Simulation summary

| Compound | Case | Theory | Remark | C_Q(⁷¹Ga) [MHz] | Quadrupolar asymmetry parameter η_Q |
|---|---|---|---|---|---|
| am-InGaZnO4 | Ga atom (neighbours O at 1.82, 1.83 and 1.85 Å; H at 1.63 Å; nearest metal Zn at 2.70 Å; 1.63 Å from the defect) at an O vacancy holding two H (charge +2; as one H on metal and a hydroxyl; the missing O was bonded to 1 In, 1 Ga and 1 Zn; nearest metals Zn at 1.9 Å, Ga at 2.0 Å, In at 2.5 Å, Ga at 2.7 Å and Ga at 3.1 Å) | HSE06 on r2SCAN geometries | such values missed their lab check; a learned potential made the glass | -13.3 | 0.36 |